Simulation summary

Within DFT-PBEsol, Al18In17MnP36 (Pm) (remark: the magnetic order is undecided) is found to have a net magnetic moment μ of 0.06 Bohr magnetons per atom.